Computed values

Calculations on Zr3HfO8 (Amm2) with DFT-PBE yield a lattice constant a of 3.617 Å, a lattice constant b of 7.232 Å, a lattice constant c of 10.54 Å, a density of 6.986 g/cm³, a mean distance to the nearest neighbour of 2.076 Å and a shortest distance from Hf to its first shell of neighbours of 2.070 Å.
With DFT-r2SCAN, we obtain for TiMo4Cr3N8 (P3m1) (at 4 GPa) a lattice constant a of 2.795 Å, a lattice constant c of 21.71 Å, a density of 7.909 g/cm³, a mean distance to the nearest neighbour of 2.086 Å, a shortest distance from N to its first shell of neighbours of 2.022 Å and a longest distance from N to its first shell of neighbours of 2.203 Å.
With PBE+D3(BJ), we obtain for PtMoS4 (P2/m) a density of states within about 0.2 eV of the Fermi level of 0.554 states/eV per atom.
Calculations on Sc3YIn4N8 (P3m1) with DFT-PBEsol yield a mean electron effective mass of 0.19 m_e.